ZrAsF in P4/nmm, no. 129 / r²SCAN+rVV10 / formation energy -2.12 eV per atom
CuNiF8 in C2/c, no. 15 / DFT-r2SCAN / largest atomic moment 0.52 μB / magnetisation 0.00 T / lead of parallel spins over the best other order -9 meV per magnetic atom
Ni2Pd3 in I4/mmm, no. 139 / DFT-r2SCAN / shear modulus 70 GPa / Young's modulus 188 GPa
Nd2EuVSe6 in Pnn2, no. 34 / DFT-r2SCAN / volume 24.9 Å³ per atom
Cs2MnF5 in P4/mmm / r²SCAN+U / density 3.97 g/cm³ / energy above competing phases -28 meV/atom
YPdPt6Al4 in I-4m2, no. 119 / DFT-r2SCAN / net magnetic moment 0.00 μB per atom
Rh3V2O10 in P42/mnm, no. 136 / r²SCAN+rVV10 / formation energy -1.71 eV per atom
ScNbCu2Al2 in I-42d / DFT-r2SCAN / calculated band gap 0.00 eV
BiTeS4 in P-1, no. 2 / r²SCAN+rVV10 / volume 29.2 Å³ per atom
CuMn4GaSe8 in F-43m, no. 216 / DFT-r2SCAN / density 5.47 g/cm³ / energy above competing phases 20 meV/atom / cohesive energy 3.56 eV/atom / states at Fermi level 0.37 per eV per atom
Ni6AlSi in P4/mmm / the RPA on formation and cohesion (on r²SCAN's orbitals) / formation energy by the RPA -0.38 eV per atom / cohesive energy by the RPA 4.53 eV per atom
Bi2Mg10Te7 in P21, no. 4, light: 520, lifetime: 1, gap: HSE06, bands: semilocal / a photovoltaic cell's simulation (drift-diffusion, with HSE06's gap and AMSET on r²SCAN's bands) / cell efficiency under the laser at 520 nm 36.4 % / open-circuit voltage under the laser at 520 nm 1.20 V / short-circuit current per watt under the laser at 520 nm 399 mA/W / fill factor under the laser at 520 nm 76 %
Fe3Ni in Pm-3n, no. 223, double counting: fixed, bands: pbesol, kelvin: 600 / PBEsol+DMFT at 600 K with a fixed double counting, paramagnetic / paramagnet's gap by DMFT 0.0 eV / paramagnet's largest lasting local moment along one axis by DMFT 1.97 μB / largest instantaneous local moment along one axis by DMFT 2.46 μB
Nb2SiO4 in Fd-3m, no. 227 / DFT-r2SCAN / net magnetic moment 0.00 μB per atom
Cu3VO6 in P-1, no. 2 / DFT-HSE06 / largest atomic moment 0.73 μB / magnetisation 0.00 T / lead of parallel spins over the best other order -4 meV per magnetic atom
(40-3) TaOI2Br surface in C2/m, no. 12 / r²SCAN+rVV10 / surface energy 0.15 J/m²
BiScSnO5 in Pbam, no. 55 / r²SCAN+rVV10 / net magnetic moment 0.00 μB per atom
Re3FeRu2B6 in P-6m2, no. 187 / DFT-r2SCAN / net magnetic moment 0.00 μB per atom
Lu2NiO4 in Pbam / r²SCAN+U / volume 11.6 Å³ per atom
cubic FeV2O4 / r²SCAN+U+rVV10, by a search for non-collinear orders / net moment with spins free to turn 1.82 μB per formula unit
FeVO3 in R-3, no. 148 / r²SCAN+U / density 5.07 g/cm³ / energy above competing phases -1 meV/atom
Re2CN3 in P21, no. 4 / DFT-r2SCAN / net magnetic moment 0.00 μB per atom
Li2Cu2O3 in C2, no. 5 / r²SCAN+U / net magnetic moment 0.01 μB per atom
VPdAu in Pmmn, no. 59, double counting: fixed, bands: r2scan, kelvin: 600 / r²SCAN+DMFT at 600 K with a fixed double counting, paramagnetic / paramagnet's gap by DMFT 0.0 eV / paramagnet's largest lasting local moment along one axis by DMFT 0.97 μB / largest instantaneous local moment along one axis by DMFT 2.21 μB
Sr2CaPbO in P4/mmm, no. 123 / DFT-r2SCAN / net magnetic moment 0.00 μB per atom
Sc3InSe4 in Cmmm, no. 65 / r²SCAN+rVV10 / density 5.26 g/cm³ / energy above competing phases 240 meV/atom / cohesive energy 4.75 eV/atom / states at Fermi level 0.48 per eV per atom
NaTaN2 in R-3m, no. 166 / DFT-r2SCAN / shear modulus 107 GPa / Young's modulus 258 GPa
ScNi4Be8 in I4/mmm / DFT-r2SCAN / net magnetic moment 0.00 μB per atom
LaMn6Te8 in Fm-3m, no. 225 / DFT-r2SCAN / shear modulus 25 GPa / Young's modulus 64 GPa
(11-23) TlAgCd2Te3 surface in P63/mmc, no. 194 / r²SCAN+rVV10 / surface energy 0.34 J/m²
Mg3InN3 in R3m, no. 160 / DFT-r2SCAN / density 4.05 g/cm³ / energy above competing phases 51 meV/atom / cohesive energy 3.76 eV/atom
MgNi2Bi in Fm-3m / r²SCAN+rVV10 / net magnetic moment 0.00 μB per atom